Simulation summary

When CH₂C(O)CHCCCH* dissociation into CH₂C(O)CHCC* and CH* on Rh(100) is calculated with optB88-vdW//rev-vdW-DF2 (remark: not checked against measurements), the reaction energy relative to isolated adsorbed species, without coadsorbate interactions is -0.58 eV.